Calculated properties

When monoclinic ZnSnSbP in #9 is calculated with r²SCAN+rVV10, the volume is 26 Å³ per atom. When monoclinic Na5Pd2Tl5 in #12 is calculated with r2SCAN, the volume is 23 Å³ per atom. When rhombohedral CuGeAsTe in #160 is calculated with HSE06+D3, the volume is 23 Å³ per atom. When Y4Ga2O in Cmce is calculated with r2SCAN, the volume is 23 Å³ per atom.